DFT results

1. triclinic CuHf15O32 [#1]: PBE0 theoretical energy gap 2.84 eV
2. tetragonal CuGeZr4 [#97]: r2SCAN theoretical energy gap 0.00 eV
3. afwillite (Ca3Si2O6(OH)2·2H2O): HSE06 theoretical energy gap 6.56 eV
4. Sb4Te3Se3 [Cm]: HSE06 theoretical energy gap 0.32 eV; vs expt.: Sb2Se1.5Te1.5 (alloy): optical gap 0.09 eV (optical properties)
5. rhombohedral In16Nb15O48Re [#146]: HSE06 theoretical energy gap 0.00 eV
6. Ca3Al2O6 [I4/mmm]: an optimally tuned hybrid theoretical energy gap 5.47 eV
7. HfVO4 [C2/m]: HSE06 theoretical energy gap 3.19 eV
8. cubic F6HfNi [#225]: HSE06 theoretical energy gap 6.65 eV